First-principles data

Task: estimate the rev-vdW-DF2 result for the reaction Ni(CH3CH(CH2)CH3)Cl* → NiCl* + CH3CH(CH2)CH3* on Al-terminated NiAl(100) (remark: this method missed its lab check; the saddle has no imaginary mode on a rigid slab).
Answer: forward barrier Ea,fwd, referenced to the adsorbed reactant 0.45 eV

Q: What does optB88-vdW//rev-vdW-DF2 give for the reaction (Cp)* → cyclo[CCHCHCHCH]* + H* on Ir(111) precovered with 3.9 N per nm² (A = 1.03 nm²) (remark: the same calculation in rev-vdW-DF2 missed its lab check on clean surfaces' barriers)?
A: The forward barrier Ea,fwd, referenced to the adsorbed reactant is 1.19 eV, the reverse activation barrier from the separately adsorbed products is 0.58 eV and the transition-state energy relative to that on the clean surface, both referenced to the gas phase is 0.39 eV.

Task: estimate the rev-vdW-DF2 result for the reaction Ru(CH2CHCHCH2)(PhEt)* → Ru(PhEt)* + CH2CHCHCH2* on Ru(0001) precovered with 7.5 O per nm² (1.59 nm² cell, PhEt: ethylbenzene) (remark: this method missed its lab check on clean surfaces' barriers; an adsorbate's ring lies on the surface, and has nearly left its metal; an adsorbed state may be short-lived; the barrier may be far too high, as the path may not begin at the reactant's lowest pose; DFT didn't follow the whole path; the saddle is mainly another motion than the bond's breaking).
Answer: forward barrier Ea,fwd, referenced to the adsorbed reactant 2.35 eV

Task: estimate the rev-vdW-DF2 result for the reaction Mo(C6H6)2* → Mo(cyclo[CCHCHCHCHCH])(C6H6)* + H* on Si-terminated tetragonal MoSi2(112) precovered with 19.4 Mo per nm² (1.65 nm² cell) (remark: this method missed its lab check on clean surfaces' barriers; the surface itself rearranges; an adsorbed state may be short-lived; the barrier may be far too high, as the path may not begin at the reactant's lowest pose).
Answer: forward barrier Ea,fwd, referenced to the adsorbed reactant 1.57 eV

Task: estimate the optB88-vdW//rev-vdW-DF2 result for the reaction CHCHCCHCCH* → CHCCHCCHC* + H* on Rh(100) (remark: the same calculation in rev-vdW-DF2 missed its lab check).
Answer: forward barrier Ea,fwd, referenced to the adsorbed reactant 0.76 eV

Task: estimate the rev-vdW-DF2 result for the elementary step SiCl4* → SiCl3* + Cl* on NbSi2(10-12) (Si termination) with CH3 pre-adsorbed at 6.5 per nm² (A = 1.53 nm²) (remark: this method missed its lab check on clean surfaces' barriers; the surface itself rearranges; the barrier may be too high, as the path starts above the reactants' lowest state; may include a further rebuilding of the surface; the barrier may be too low, as DFT didn't follow the whole path).
Answer: forward barrier Ea,fwd, referenced to the adsorbed reactant 1.44 eV

Task: estimate the optB88-vdW//rev-vdW-DF2 result for the reaction CH2NH* → CHNH* + H* on Al/Ru-terminated RuAl(110) (remark: the same calculation in rev-vdW-DF2 missed its lab check).
Answer: forward barrier Ea,fwd, referenced to the adsorbed reactant 0.05 eV and apparent activation energy relative to the gas-phase reactant -1.75 eV

Task: estimate the optB88-vdW//rev-vdW-DF2 result for the surface reaction Mo(C6H6)2_ads → Mo(C6H6)_ads + C6H6_ads over Mo(321) (remark: the same calculation in rev-vdW-DF2 missed its lab check; an adsorbate's ring lies on the surface, and has nearly left its metal; close to its periodic image, so may depend on the cell's size; the barrier may be too low, as DFT didn't follow the whole path; DFT didn't follow the whole path; an earlier saddle may be higher).
Answer: forward barrier Ea,fwd, referenced to the adsorbed reactant 0.15 eV

Task: estimate the r2SCAN+rVV10//rev-vdW-DF2 result for the reaction Al(N(CH3)2)3* → Al(N(CH3)2)2* + N(CH3)2* on Al-terminated θ-CuAl2(001) precovered with 3.8 N(CH3)2 per nm² (A = 1.83 nm²) (remark: the same calculation in rev-vdW-DF2 missed its lab check on clean surfaces' barriers; the surface itself rearranges; the layer rearranges into a higher form than its reference, and a lower one may exist).
Answer: forward barrier Ea,fwd, referenced to the adsorbed reactant 0.65 eV, apparent activation energy relative to the gas-phase reactant -0.09 eV and transition-state energy relative to that on the clean surface, both referenced to the gas phase 1.74 eV

Q: What does r2SCAN+rVV10//rev-vdW-DF2 give for the reaction Co(iPr-amd)2* → Co(iPr-amd)* + iPr-amd* on Si-terminated CoSi2(111) precovered with 4.0 CH3 per nm² (1.49 nm² cell, iPr-amd: N,N'-diisopropylacetamidinate) (remark: the same calculation in rev-vdW-DF2 missed its lab check on clean surfaces' barriers; the surface itself rearranges; the program warned about an electronic state; a lower path may have been missed; DFT didn't follow the whole path; may be bound too weakly, as this method favours another spin)?
A: The forward barrier Ea,fwd, referenced to the adsorbed reactant is 1.16 eV and the apparent activation energy relative to the gas-phase reactant is 0.22 eV.

Q: What does rev-vdW-DF2 give for the reaction Al(EtCp)(CH3)2* → Al(EtCp)(CH3)* + CH3* on Al-terminated Ni2Al3(10-11) (remark: this method missed its lab check; an adsorbate's ring lies on the surface, and has nearly left its metal; the saddle has no imaginary mode on a rigid slab; the saddle is mainly another motion than the bond's breaking; further bonds break past the saddle)?
A: The forward barrier Ea,fwd, referenced to the adsorbed reactant is 0.19 eV.